Computed values

With DFT-HSE06, we obtain for Li3AgCl4 (space group I-42m) a computed VBM–CBM gap of 5.18 eV.

Calculations on MnGa4 (space group Pnnm) with DFT-PBEsol (remark: not the ground state) yield a magnetic moment per atom of 0.62 μ_B/atom.

With PET-OMat-S (machine-learned potential), we obtain for Ti2CN (space group I41/amd) an average volume per atom of 9.9 Å^3/atom.

Calculations on Ta2Mo3 (space group R-3m) with DFT-HSE06 yield a minimum optical phonon frequency ω_min at the Γ point (imaginary modes negative) of 155.9 cm⁻¹.

With HISS, we obtain for SrAuSn (space group P4/nmm) (with the lattice vectors of SrRhSn) a mean density of states in a window of roughly ±0.2 eV centred on EF of 0.465 states/eV per atom.

Calculations on InAl3P2As2 (space group Amm2) (+3.6% [100] uniaxial strain) with PET-OMat-S (machine-learned potential) yield an average volume per atom of 23.9 Å^3/atom.

With DFT-r2SCAN, we obtain for SrCa3Mg6Ga2 (space group R3m) a minimum optical phonon frequency ω_min at the Γ point (imaginary modes negative) of 65.42 cm⁻¹.

With HISS, we obtain for Ni3Sn (space group I4/mmm) (remark: without LO-TO splitting) a highest optical phonon frequency at Γ of 270 cm⁻¹.

Calculations on Zn4S3Te (space group I-42m) with DFT-PBEsol yield an average volume per atom of 21.2 Å^3/atom.

Calculations on Ca3W2N6 (space group I4/mmm) (-2.4% biaxial strain in the (001) plane) with DFT-r2SCAN yield a mean density of states in a window of roughly ±0.4 eV centred on EF of 0.085 states/eV per atom, an E(ε) − E(0) of 18.18 meV atom⁻¹ and a mean in-plane normal stress in the tension-positive convention of -9.062 GPa.

With DFT-r2SCAN, we obtain for ScPtNiSn (space group F-43m) an E_form of -0.75 eV atom⁻¹.

Calculations on ZnCd3Te3S (space group Cm) with DFT-r2SCAN yield a density of 5.515 g/cm³, a mean NN distance of 2.554 angstrom, a length of lattice vector a of 8.854 angstrom, a cell parameter along the b axis of 8.907 angstrom, a unit cell dimension c of 7.617 angstrom and an interaxial angle β in the conventional cell of 125.0 deg.